First-principles data

When one Ne atom in porous low-k organosilicate glass (SiCOH) with two methyl groups per three Si atoms (simulated as Si₂₇C₁₈O₄₅H₅₄) (at one cell's lowest site, centred 3 Å from the nearest atom of the undisturbed glass, closest contact Ne to H 2.99 Å, at rest) is calculated with r2SCAN+rVV10 (remark: the glass is a bond-switching model), the Bader charge of Ne is -0.01 e, the largest displacement of an atom of the glass is 0.03 Å and the strain energy of the glass is 0.00 eV.
We ran one-shot HSE06 on r2SCAN+rVV10 orbitals and geometries on I41/amd TiO₂ (anatase) as a freestanding (101) slab 4 cation layers thick (2×1 cell, with 2 × (O replaced by NH) on each face per 39 Å² cell) (remark: not checked against measurements) and found that its surface energy (mean of both faces, relative to the crystal and free NH3 and H2O at 0 K) is 1.29 J/m² and its energy change from the bare film (per O replaced by NH, taking up NH3 and giving off H2O, negative if favorable) is 0.867 eV.
When gaseous WCl3Br⁺ (cation of: bromotrichlorotungsten) is calculated with ωB97M-V//ωB97X-D3(BJ), the ground-state spin multiplicity is 2.
When interstitial Cu in amorphous Y₂Si₂O₇ (charge +2, mean over cells' lowest sites) is calculated with r2SCAN (remark: a learned potential made the glass), the Bader charge of Cu is 1.17 e and the net spin moment is 1 μB.
When a (100) slab in vacuum with 8 cation layers cleaved from bulk rock-salt MgO (space group Fm-3m) (2×2 cell, with 2 H2O taken up on each face per 35 Å² cell) is calculated with r2SCAN+rVV10 (remark: this method missed its lab check), the surface energy (mean of both faces, relative to the crystal and free H2O at 0 K) is 0.54 J/m² and the energy change from the bare film (per H2O taken up, negative if favorable) is -0.818 eV.
When wurtzite-structure Al₀.₇₅Sc₀.₂₅N with 8.33% of its cation sites occupied by B ((0001) film at -2% biaxial strain, one quasi-random Al32Sc12B4N48 cell) is calculated with r2SCAN (remark: not checked against measurements), the static permittivity perpendicular to c (at fixed strain) is 9.72 and the static permittivity along c (at fixed strain) is 11.37.
When an isolated pair of neutral Al and Sn atoms (lowest electronic state found, relative to the separate atoms) is calculated with scalar-relativistic Hartree-Fock (remark: not checked against measurements), the interaction energy (2 Å apart) is 1.868 eV, the interaction energy (2.2 Å apart) is -0.087 eV and the interaction energy (2.4 Å apart) is -0.985 eV.
We ran CCSD(T)//ωB97X-D3(BJ) on the electron-induced fragmentation of gas-phase PO into O⁺, a neutral phosphorus atom and 2 outgoing electrons (remark: not checked against measurements) and found that its thermochemical threshold energy at 0 K is 19.49 eV.